Calculated properties

| Compound | Symmetry | Method | Remark | Calculated band-gap energy [eV] |
|---|---|---|---|---|
| BaSiO3 | C2/c | DFT (r2SCAN) | - | 5.20 |
| Na2Se2 | P6_3/mmc | hybrid DFT (HSE06) | - | 1.42 |
| Sr2LaMn2O7 | I4mm | r2SCAN+U | - | 0.00 |
| Cu3MoO3F3 | R3 | hybrid DFT (HSE06) | - | 1.89 |
| C10H11NOS | P-1 | hybrid DFT (HSE06) | - | 4.80 |
| Ba2LaIn2Bi4 | C2/m | r2SCAN+rVV10 | - | 0.00 |
| NaCaRuCl6 | P-31c | hybrid DFT (HSE06) | - | 2.18 |
| PdAsSe | P213 | hybrid DFT (HSE06) | - | 0.00 |
| RbZnBP2O8 | P-1 | hybrid DFT (HSE06) | - | 6.99 |
| VMoGaC | P-6m2 | DFT (r2SCAN) | - | 0.00 |
| Tl3Nd2NpS6 | C2/m | hybrid DFT (HSE06) | 4f levels left out | 2.32 |
| InVO4 | Pnc2 | hybrid DFT (HSE06) | - | 3.69 |
| Na2MnNpS4 | P2/m | hybrid DFT (HSE06) | - | 2.02 |
| Nb2VTe4Se2 | P3m1 | hybrid DFT (HSE06) | - | 0.00 |
| Sr5VN5 | Pbcm | hybrid DFT (HSE06) | - | 2.33 |
| Li3CoGa3O8 | R-3m | hybrid DFT (HSE06) | - | 3.23 |
| Zr2Ir4P3 | P-62m | DFT (r2SCAN) | - | 0.00 |
| elpasolite Rb2NaHoF6 | - | DFT (r2SCAN) | 4f levels left out | 7.59 |
| Ba8Au2S | C2/m | hybrid DFT (HSE06) | - | 0.00 |
| Sr2CdReO6 | C2/m | hybrid DFT (HSE06) | - | 1.39 |
| Zr2TiInC | P4/mmm | DFT (r2SCAN) | - | 0.00 |
| YPdCuZn | R3m | DFT (r2SCAN) | - | 0.00 |
| KH2Cl3 | C2/c | hybrid DFT (HSE06) | - | 6.80 |
| C14H14O2S | Pc | hybrid DFT (HSE06) | - | 4.78 |
| C13H24N2O | P2/c | r2SCAN+rVV10 | - | 5.11 |
| C5H6N6S4 | P-1 | hybrid DFT (HSE06) | - | 3.43 |
| NiPdPt4 | P4/mmm | DFT (r2SCAN) | - | 0.00 |
| ordered Ba0.5Sr0.5CuO2 | Amm2 | r2SCAN+U | - | 1.63 |
| Cs2AgI5 | Fmmm | r2SCAN+rVV10 | - | 1.30 |
| Ac5NpN6 | C2/m | hybrid DFT (HSE06) | - | 0.00 |
| CuTiPS5 | P-1 | hybrid DFT (HSE06) | - | 1.40 |
| CeNi4PdH7 | F-43m | hybrid DFT (HSE06) | - | 0.00 |